Simulation summary

| Crystal | Space group | Case | Method | Remark | Result |
|---|---|---|---|---|---|
| surface reaction AlH2(acac)(ads) → AlH2(ads) + acac(ads) on Al/Rh-terminated RhAl(110) | - | acac: acetylacetonate | harmonic transition-state theory on RPBE//rev-vdW-DF2 | the barrier may be too low, as DFT didn't follow the whole path | log10 of the forward rate constant in s⁻¹ at 200 °C -30.7; log10 of the forward rate constant in s⁻¹ at 300 °C -23.0; log10 of the forward rate constant in s⁻¹ at 400 °C -17.6; log10 of the reverse rate coefficient in s⁻¹ per surface site at 300 °C, for unit coverages of the reacting species -1.7; log10 of the reaction probability per gas-surface collision at 300 °C -21.1 |
| clean RuAl(110) surface with an adsorbed Ir_6 cluster | - | lowest heaped or upright form | PBEsol | - | shortest Ir-Ir bond length in the cluster 2.46 Å; shortest bond length to surface Al 2.42 Å; Q_Bader of the cluster -2.69 e; net spin magnetization of the cluster by Hirshfeld partitioning 0.0 μB; adhesion energy relative to the free cluster frozen in its supported geometry (positive = bound) 18.70 eV |
| gaseous GaMe2(OEt) | - | name: ethoxodimethylgallium | binary-encounter-Bethe (BEB) theory on Hartree-Fock orbitals with an ωB97M-V threshold | not checked against measurements | k_ion (Maxwellian electrons, k_BT = 2 eV) 2.7e-16 m³/s; k_ion (Maxwellian electrons, k_BT = 3 eV) 2.4e-15 m³/s; k_ion (Maxwellian electrons, k_BT = 5 eV) 1.7e-14 m³/s; k_ion (Maxwellian electrons, k_BT = 10 eV) 9.8e-14 m³/s |
| beta-silicon nitride | - | Fe in an interstitial position, net spin 3 μB at charge -1 and 2 μB at charge -2, in a metastable form at charge -1 | r2SCAN | - | mass-weighted displacement ΔQ between charge states -1 and -2 2.68 amu^½ Å; ΔR_max between charge states -1 and -2 0.45 Å |
| aqueous-phase peracetic acid oxidation of the Ge-Si bond in a GeH(SiH3)(OH)-SiH3 cluster representing SiGe | - | 3 further explicit waters, etchant at 1 mol/L, multistep oxidation | ωB97M-V/SMD//B3LYP-D4 | this method missed its lab check; ωB97M-V's barriers for Ge and SiGe are far above those from measured etch rates | ΔG‡ component at 25 °C from the electronic energy in vacuum 45.7 kJ/mol; implicit-solvent correction to the activation free energy at 25 °C -30.2 kJ/mol; ZPE contribution to ΔG‡ at 25 °C 3.7 kJ/mol; ΔH_therm contribution to ΔG‡(25 °C) -2.6 kJ/mol; −TΔS‡ at 25 °C 59.5 kJ/mol |
| tantalum-doped In2O3 (Ia-3) with [Ta_In] = 1.9×10²¹ cm⁻³ (6.25% of that sublattice) | - | periodic array of neutral dopants, site beside 6 O, at the undoped r2SCAN lattice, site symmetry 2, no spin-orbit coupling | LAK on r2SCAN geometries | not checked against measurements; another form is close in energy, and other methods may prefer it; its carriers just fill a band of the ordered array, and might be free in a random alloy | doping-induced shift of the lowest VBM-derived level -0.217 eV; weight of the lowest split VBM level in the spectral function 51 %; doping-induced shift of the second-lowest sublevel of the split valence band edge -0.096 eV; spectral weight (SW) of the second lowest of the levels split from the top of the valence band 27 % |
| amorphous InGaZnO4 | - | O atom (bonded to 2 In and 1 Ga; 3.54 Å from the defect) at an O vacancy (charge 0; the missing O was bonded to 3 In and 1 Zn; nearest metals In at 1.7 Å, Zn at 1.7 Å, In at 2.3 Å, In at 2.6 Å and Ga at 3.6 Å) | r2SCAN | not checked against measurements; a learned potential made the glass; with the core hole its sign may differ | O 1s binding energy shift in the initial-state approximation, relative to the O mean in the pristine film -0.15 eV; O 1s BE shift (initial state only, same atom, defective minus pristine) -0.05 eV |
| perovskite-type SrTiO3 with 2 Nb on the Ti sublattice and 1 vacancy on the Sr sublattice per 4 formula units | - | lowest arrangement found, stress-free, space group C2, pseudocubic axes a ≤ b ≤ c | PBEsol | not checked against measurements; omits the quantum motion that keeps real SrTiO3 non-polar; includes local shifts around the defects | average a-axis polar displacement of titanium atoms 0.000 Å; average polar displacement of Ti along b 0.000 Å; average Ti polar off-centering along c 0.108 Å |
| amorphous SiO2 with 4.1 OH per nm² | - | bis(ethylcyclopentadienyl)ruthenium adsorbed on a full inhibitor layer of acetic acid (bound by AcOH + OH* → C2H3O2* + H2O; 3.4 per nm²), less one molecule per cell,, 1.45 nm² cell, gas at 10 Pa | transition-state theory on rev-vdW-DF2//r2SCAN+rVV10 | not checked against measurements; one patch of a glass that a learned potential made; the slab has a lower form; with estimated vibrations | lg θ_eq for molecular adsorption at 250 °C, with no reactions considered -8.5 |
| TaN (tantalum nitride) | P-6m2, No. 187 | vacancy-mediated migration of Cu, on Ta's site, paired with a vacancy of Ta, rich limits set by the pure elements or spontaneous vacancies, ignoring other compounds | optB86b-vdW on r2SCAN geometries | the same calculation in r2SCAN missed its lab check; diffusion in real samples may be far faster | activation energy of diffusion with equilibrium vacancies, Ta-rich 6.12 eV; activation energy of diffusion with equilibrium vacancies, N-rich 3.45 eV |
| Si2N2O | Cmc21 | P on Si's site, charge 0, spin 1/2, about C1 symmetry, nucleus: N with 2 Si at 1.71 Å and 1 P at 1.81 Å, 1.81 Å from the atom with the most spin | HSE06 | this charge is never the stable one | ¹⁴N isotropic hyperfine coupling constant 80.4 MHz; dipolar hyperfine coupling T of ¹⁴N (A∥ = A_iso + 2T) 9.97 MHz; quadrupolar coupling constant C_Q for nitrogen-14 -2.54 MHz; electric field gradient asymmetry parameter 0.57; ∫(ρ↑ − ρ↓) dV over the atom's Voronoi cell 0.209 electrons; site-projected net spin of s character (PAW sphere) 0.027 electrons |
| surface reaction cyclo[C(CH3)(SiH3)CHCHCHCH](ads) → MeCp(ads) + SiH3(ads) on PtSi(011) with Si termination (b < a < c setting) | - | - | r2SCAN+rVV10//rev-vdW-DF2 | the same calculation in rev-vdW-DF2 missed its lab check | E_TS − E_IS, with the adsorbed reactant as initial state 1.27 eV; TS energy vs. gas-phase reactant -0.92 eV |
| tetragonal (P42/nmc) ZrO2 with Mn on 9.38% of the cation sites and compensating vacancies on 4.69% of the O sites | - | stress-free, one quasi-random Zr29Mn3O61 cell | r2SCAN | not checked against measurements; an electronic state is unsure | mean optical dielectric constant 5.03 |
| Mo(PF3)6(a) → Mo(PF3)5(a) + PF3(a) at the Si-terminated MoSi2(112) surface, tetragonal polymorph | - | - | rev-vdW-DF2 | - | Mo-P bond length in the transition state (breaking bond) 3.65 Å; absolute value of the transition-state imaginary frequency, frozen slab 37 cm⁻¹; net adsorbate charge at the transition state from Bader analysis -0.31 e; ΔZPE‡ (forward) -0.05 eV |
| H interstitial near the amorphous SiO2/amorphous InGaZnO4 interface | - | 0.6 Å into the amorphous InGaZnO4 from interface 2, bonded to 1 O at charge +1, bonded to 1 O at charge -1 | r2SCAN | one site in one model; shallow levels aren't counted; its depth differs with its charge | q for E_VBM ≤ E_F ≤ E_CBM in a-InGaZnO4 1 e |
| formation of [WO3(H3SiO4)]⁻ from [WO2(H3SiO4)(OH)(H2O)2] in aqueous solution with release of 2 H2O and one H⁺ | - | ligand, in any protonation state: silicate | ωB97M-V/SMD//B3LYP-D4 with no outer waters and a literature proton hydration energy | this method missed its lab check; the method's mean absolute error on like measurements is 4.1 log units | acidity constant pK_a at 25 °C 0.3; standard reaction Gibbs energy at 25 °C 2.0 kJ/mol |